Simulation summary

lanthanum oxybromide in P4/nmm; r²SCAN; linear pressure coefficient of E_g -95.7 meV/GPa; calculated change in band gap per unit volumetric strain 2.62 eV; calculated hydrostatic deformation potential of the lowest direct gap (dE/d ln V) 2.62 eV; incompressibility K 27.4 GPa
Th6As2P3S in C2/m; r²SCAN+rVV10; magnitude of the S quadrupole coupling constant 0.757 MHz; highest nuclear quadrupole resonance frequency of sulfur 0.429 MHz
Na3Sc2TcO6 in C2/m; HSE; calculated direct band gap 2.19 eV
C18H26N2O20Yb2 in P-1; r²SCAN+rVV10; net magnetization 0.01 μB/atom
BaGdCuO2(BO3) in P4bm; r²SCAN+U; enthalpy of formation -2.80 eV per atom
Y2NCl3 in Pbcn; r²SCAN; Y–N nearest-neighbor distance 2.23 Å; Y–Cl nearest-neighbor distance 2.76 Å
Ac2MnPuS6 in R-3; r²SCAN; abs(m_spin) on Mn (SOC) 4.15 μ_B; abs(m_spin) on Pu (SOC) 4.03 μ_B; net spin magnetisation including spin-orbit coupling 8.85 μB per formula unit
Sr2CaAu4Ga3 in P-4m2; r²SCAN; DOS at E_F 0.48 per eV per atom